Computed values

compound; symmetry; theory; calculated band gap [eV]
La3S6Sc; Pnnm, no. 58; r2SCAN meta-GGA; 0.9